Calculated properties

We ran r2SCAN+rVV10 on monoclinic MnIn2AlSe6 [C2/c] and found that its states at the Fermi level is 0.086 per eV per atom. When tetragonal Sr2CaPd4Sn3 [P-4m2] is calculated with r2SCAN, the states at the Fermi level is 0.56 per eV per atom. When monoclinic MgHfZr2N4 [P2/m] is calculated with r2SCAN, the states at the Fermi level is 0.22 per eV per atom. We ran r2SCAN on orthorhombic Sc6RhPd5 [Cmmm] and found that its states at the Fermi level is 0.59 per eV per atom. We ran r2SCAN on tetragonal BaRu4Si4 [P42/n] and found that its states at the Fermi level is 0.47 per eV per atom. We ran r2SCAN on orthorhombic LaPd5Al2 [Immm] and found that its states at the Fermi level is 0.48 per eV per atom. When monoclinic In7Ga2Bi2 [C2/m] is calculated with r2SCAN, the states at the Fermi level is 0.42 per eV per atom. When orthorhombic ScZrRu [Cmcm] is calculated with r2SCAN, the states at the Fermi level is 0.66 per eV per atom. We ran r2SCAN on tetragonal Er5Tl3 [I4/mcm] and found that its states at the Fermi level is 0.43 per eV per atom. We ran r2SCAN on Ta3Mo2Fe [P4/mmm] and found that its states at the Fermi level is 0.56 per eV per atom. We ran r2SCAN+rVV10 on monoclinic Tl5AsTe [P21/m] and found that its states at the Fermi level is 0.17 per eV per atom. We ran r2SCAN on hexagonal Ca2Au3Zn6 [P-62m] and found that its states at the Fermi level is 0.35 per eV per atom.